DFT results

zinc blende GaAs, nickel hopping between interstitial positions, path: the lowest for long-range travel, charge 0; GGA-PBEsol; E<sub>mig</sub> 0.37 eV
HfSi2 (Cmcm), free-standing 1.54 nm diameter [001] nanowire, 42 atoms per repeat, as Hf14Si28, 300 K, current along the wire; RPBE on rescaled r2SCAN geometries (remark: not checked against measurements; partly reconstructed from the ideal cut); Sharvin conductance 5.44 G₀; specific ballistic conductance G<sub>b</sub>/A 0.221 ×10¹⁵ S/m²; ratio of ballistic conductance per cross-sectional area to that of the bulk 0.516; relative conductivity σ/σ<sub>bulk</sub> (constant-τ approximation, same τ for both) 0.276